Calculated properties

| compound | system | method | remark | result |
|---|---|---|---|---|
| GaN | complex of a substitutional Fe impurity at the Ga site and a missing N atom (Fe_Ga–V_N), spin magnetic moments of 5 and 4 μB in charge states +3 and +2, respectively, metastable in charge state +2 | HISS | from an extrapolated curve; such barriers missed their lab check, and real ones can be far lower | classical thermal barrier for electron capture from the 1D configuration-coordinate model, starting charge state +3 1.81 eV |
| Si | complex of substitutional C and substitutional S (C_Si–S_Si), spin state with total moment 1 μB for defect charge +1 and 0 μB for defect charge 0 | HSE06 hybrid DFT | from an extrapolated curve; such barriers missed their lab check, and real ones can be far lower | classical hole capture barrier at charge 0 from the configuration coordinate diagram 0.28 eV |